compound & symmetry & system & method & remark & ΔE_sub [eV] \\
\hline
triclinic Sc5SiTe5 & P-1, #2 & tellurium-site selenium (site 3 of 3), 1 in 15 & PBEsol & - & -0.75 \\
cubic barium lutetium iridium oxide (Ba2LuIrO6) & Fm-3m, #225 & iridium-site lead, 1 in 4 & LDA & doubtful: it includes the strain energy of another functional's geometry & 1.20 \\